Simulation summary

Calculations on wurtzite-structure Al0.75Sc0.25N containing 4.17 at.% calcium and 4.17 at.% zirconium relative to total cations (stress-free, one quasi-random Al32Sc12Zr2Ca2N48 cell, single domain) with r2SCAN meta-GGA (remark: not checked against measurements) yield an elastic stiffness coefficient c11 (Voigt notation) of 297 GPa, an elastic stiffness coefficient c12 (Voigt notation) of 144 GPa, an elastic stiffness coefficient c13 (Voigt notation) of 126 GPa, an elastic stiffness coefficient c33 (Voigt notation) of 228 GPa and an elastic stiffness coefficient c44 (Voigt notation) of 96 GPa.
Calculations on wurtzite GaN alloyed with Y at 50% of the cation sites (stress-free, one quasi-random Ga24Y24N48 cell, single domain) with DFT-LDA (remark: not checked against measurements) yield an elastic stiffness coefficient c11 (Voigt notation) of 191 GPa, an elastic stiffness coefficient c12 (Voigt notation) of 129 GPa, an elastic stiffness coefficient c13 (Voigt notation) of 118 GPa, an elastic stiffness coefficient c33 (Voigt notation) of 164 GPa and an elastic stiffness coefficient c44 (Voigt notation) of 65 GPa.